Calculated properties

## CuZnGaSe3 in Cc
PBEsol results
total energy with respect to the Cm configuration with 71% unlike-atom pairs: -1.243 meV/atom

## MgAgAlSe3 (magnesium silver aluminum selenide) in Cc
rev-vdW-DF2 results
remark: doubtful: it includes the strain energy of another functional's geometry
total energy with respect to the Cm configuration with 71% unlike-atom pairs: -8.384 meV/atom

## CuGeSiP3 in Cc
PBEsol results
total energy with respect to the Cm configuration with 71% unlike-atom pairs: -5.192 meV/atom

## AgCdInSe3 (silver cadmium indium selenide) in Cm, ordered Cm structure with 57% unlike-atom pairs
TPSSh results
remark: doubtful: it includes the strain energy of another functional's geometry
total energy with respect to the Cm configuration with 71% unlike-atom pairs: 5.331 meV/atom